Calculated properties

Crystal  Space group  Method  ΔEf [eV per atom]
hexagonal LiSrPO4  P63  r²SCAN+rVV10  -2.9
AuAgRa  #47  r2SCAN meta-GGA  -0.5